DFT results

crystal, space group, system, functional, remark, result
TiSi2GeO8, "P-1, No. 2", under 16 GPa, GW (G0W0@PBEsol), -, calculated lowest direct bandgap 4.083 eV
InGaSb2, "P3m1, No. 156", -, DFT (LDA), doubtful: it includes the strain energy of another functional's geometry, E_form -0.07 eV per atom
Al2AsSb, "P3m1, No. 156", -, DFT (PBEsol), -, E_form -0.23 eV per atom
Al2PAs, R3m, -, DFT (r2SCAN), doubtful: it includes the strain energy of another functional's geometry, E_form -0.69 eV per atom